First-principles data

Formula, Symmetry, Method, Remark, Highest-frequency Γ mode without LO–TO splitting [cm-1]
NbPt3, P4/mmm, PET-OMAD-S (machine-learned potential), without LO-TO splitting, 233
KLiCu2Br4, I222, CHGNet 0.3.0 (machine-learned potential), without LO-TO splitting, 288